Simulation summary

formula & space group & case & theory & M$_{tot}$(with vacancy) − M$_{tot}$(pristine) [μB] \\
\hline
La$_4$Ti$_9$Si$_4$O$_{30}$ & C2/m, No. 12 & neutral O-site vacancy & r2SCAN & 0.02 \\
Ag$_2$HgSiTe$_2$S$_2$ & C2, No. 5 & neutral Te-site vacancy & r2SCAN+rVV10 & 0.00 \\
Ag2HgSe2 & C2/m & neutral Ag vacancy & r2SCAN & 0.00 \\
Pb$_2$IrO$_6$ & P4$_2$/mnm, No. 136 & neutral O-site vacancy & r2SCAN & -0.23 \\
Ba$_2$CdAs$_2$ & Ibam, No. 72 & neutral Cd-site vacancy & r2SCAN+rVV10 & 0.00 \\
Ti3GaN & Cmcm & neutral N vacancy & r2SCAN & 0.00 \\
Ni$_2$GaAs & P2$_1$/c, No. 14 & neutral Ga-site vacancy & r2SCAN & 0.00 \\
YNi$_2$In & Pmma, No. 51 & neutral Ni-site vacancy & r2SCAN & 0.00 \\
Mn$_7$InN$_2$ & P4/mmm, No. 123 & neutral N-site vacancy & r2SCAN & 1.32 \\
Zr$_3$CoN & Cmcm, No. 63 & neutral N-site vacancy & r2SCAN & -0.12 \\
Ti8CO4 & P-4m2 & neutral O vacancy & r2SCAN & 0.00 \\
Hg$_2$ZnTe$_3$ & Cc, No. 9 & neutral Hg-site vacancy & r2SCAN+rVV10 & 0.00 \\
alpha-SrAl$_2$O$_4$ & - & neutral Al-site vacancy & r2SCAN+rVV10 & 1 \\
Sb$_3$AsTe$_6$ & P2$_1$/m, No. 11 & neutral Te-site vacancy & r2SCAN+rVV10 & 0.00 \\
Ag2GeS3 & Cmc21 & neutral Ag vacancy & r2SCAN & 0.00 \\
delafossite AgInO$_2$ & - & neutral O-site vacancy & r2SCAN & 0.00 \\
Zn$_2$TiON$_2$ & Cmc2$_1$, No. 36 & neutral N-site vacancy & r2SCAN & 1 \\
Ti4VAl2CN2 & R3m & neutral N vacancy & r2SCAN & 0.00 \\
HgGeS & P2$_1$/m, No. 11 & neutral S-site vacancy & r2SCAN & 0.00 \\
InSbSi$_2$Te$_6$ & P312, No. 149 & neutral In-site vacancy & r2SCAN+rVV10 & 0.00 \\
SrAg2Al3 & P6/mmm & neutral Al vacancy & r2SCAN & 0.00 \\
Sc$_4$Ge$_3$ & I$\bar{4}$3d, No. 220 & neutral Sc-site vacancy & r2SCAN & 0.00 \\
Fe5Pt3 & Cmmm & neutral Fe vacancy & r2SCAN & -2.21 \\
tetragonal TlInTe2 & I4/mcm & neutral In vacancy & r2SCAN & 0.72 \\